DFT results

(0001)-oriented Th2COTe surface (P3m1) | r2SCAN+rVV10 (remark: may be polar) | surface energy: 1.25 J/m2
ThWN3 (Pnma), (121) surface | r2SCAN | surface energy: 1.61 J/m2
AlNb2N3 (P63/mmc), (10-10) surface | r2SCAN | surface energy: 2.46 J/m2
(1 1 0)-oriented Cu3MnCr4O12 surface (Im-3) | r2SCAN | surface energy: 1.27 J/m2
(2 1 3)-oriented ZrMn2Fe6 surface (I41/amd) | r2SCAN | surface energy: 2.00 J/m2
KTcO(AsO4) (C2/c), (1 0 -1) facet | r2SCAN | surface energy: 0.56 J/m2
(3 3 1)-oriented NiPd2Zn surface (Fm-3m) | r2SCAN | surface energy: 1.71 J/m2
(1 1 0)-oriented MnS2 surface (Fd-3m) | r2SCAN+rVV10 | surface energy: 0.98 J/m2